First-principles data

PBEsol on HSE06 geometries run on zinc-blende SiGe, vanadium at an interstitial site, an ordered alloy, charge 0, spin 1/2, about C3v symmetry, nucleus: V with 4 Si at 2.42 to 2.53 Å and 6 Ge at 2.78 to 2.85 Å, part of the defect and with the most spin (remark: transition-metal guests' couplings missed their lab check; the ground state is unsure; the orbital term is left out, and may be large) finished: isotropic ⁵¹V hyperfine coupling a = -52.3 MHz, axial ⁵¹V hyperfine coupling b (A∥ = a + 2b) = 32.7 MHz